{"compound": "HfSnO4", "space_group": "Cmmm, no. 65", "method": "evGW0", "calculated VBM–CBM gap [eV]": 4.97}
{"compound": "LiZn2AlSe4", "space_group": "I-42m, no. 121", "method": "DFT (r2SCAN)", "density ρ [g/cc]": 4.37, "ΔE vs. competing phases [meV per atom]": 6, "cohesive energy Ec [eV per atom]": 3.33}